Computed values

We ran HSE06 on Ac2FePdO6 (C2/m) and found that its calculated band-gap energy is 1.2 eV. When Ba2 Na2 Pt1 (P6₃/mmc, No. 194) (non-spin-polarized) is calculated with r²SCAN+rVV10, the density ρ is 3.95 g/cm³, the cohesive energy per atom is 2.84 eV atom⁻¹ and the DOS(E_F) is 0.661 per eV per atom. We ran r2SCAN on silver tantalate (F4̄3m, No. 216) and found that its high-frequency dielectric constant ε_∞ is 5.47, its lowest optic-mode frequency ω_opt,min is 19 cm⁻¹, its maximum phonon frequency ω_max at Γ (with NAC) is 906 cm⁻¹ and its in-phase vibration frequency of Ag and its periodic replicas is 62 cm⁻¹. When NaBaSb (P-62m) is calculated with r²SCAN+rVV10, the density ρ is 4.47 g/cm³, the energy above the lowest-energy combination of other phases is -80 meV/atom and the cohesive energy per atom is 3.12 eV atom⁻¹. When CsSbO2 (C2/c) is calculated with a calculation of effective masses (r²SCAN on HSE06's structure, without spin-orbit coupling), the effective hole mass m_h* along the direction of smallest mass is 1.20 m_0, the hole effective mass in the heaviest direction is 18.02 m_0, the separation ΔE between the top valence band and the next lower band at the hole band edge is 1.43 eV, the minimum energy separation to the next conduction band for states near the CBM is 0.78 eV, the minimum splitting between the top two valence bands near the VBM is 1.05 eV and the abs(E_c↑ − E_c↓) is 0.00 eV. When Ho6BiSbO6 (Cm) is calculated with r2SCAN, the atomic volume is 18 Å^3/atom. We ran r²SCAN+rVV10 on C4 N4 Ru1 Sr3 (P1, No. 1) (remark: without LO-TO splitting) and found that its highest Γ-point phonon frequency is 1933 cm⁻¹. We ran r2SCAN on ThNi5H (P3m1) and found that its ΔE_f is -0.3 eV atom⁻¹. We ran r2SCAN on Hf1 Os4 Zr3 (I4/mmm, No. 139) and found that its ΔE_f is -0.7 eV atom⁻¹. We ran r²SCAN+rVV10, averaged at 300 K on Hg2 I1 In1 Se3 (P1, No. 1) and found that its direction-averaged hole mass is 0.68 m_0. We ran r2SCAN on SrPt2P2 (I4/mmm) and found that its magnetic moment is 0.0 μB/atom. We ran HSE06 on orthorhombic antiperovskite Ca₃PN and found that its calculated minimum direct energy gap is 2.10 eV, its density ρ is 2.63 g/cm³ and its energy above the lowest-energy combination of other phases is -89 meV/atom.